Ru(acac)(CO)2(ads) on Ru(0001), acac: acetylacetonate / rev-vdW-DF2 / shortest bond from adsorbate Ru to surface Ru: 2.49 Å / shortest bond from adsorbate C to surface Ru: 2.02 Å / shortest bond from adsorbate O to surface Ru: 2.05 Å / longest C-C bond length within the adsorbate: 1.52 Å / longest Ru-O bond length within the adsorbate: 2.14 Å / longest C-O bond length within the adsorbate: 1.43 Å
RuO3(OH)* on mixed Ru/Si-terminated RuSi(110) (CsCl structure) / rev-vdW-DF2 / shortest bond from adsorbate Ru to surface Ru: 2.42 Å / shortest bond from adsorbate Ru to surface Si: 2.92 Å / shortest bond from adsorbate O to surface Si: 1.67 Å / longest Ru-O bond length within the adsorbate: 2.18 Å / O-H bond length within the adsorbate: 0.98 Å